We ran PBEsol on HSE06 geometries on Co_In in cubic In2O3 (charge state 0, S = 2, In site with 6 O neighbors at 2.18 Å on average, approximate S6 symmetry) and found that its integrated spin density summed over all Co sites is 2.97 electrons, its integrated spin density summed over all In sites is 0.04 electrons and its integrated spin density summed over all O sites is 0.98 electrons.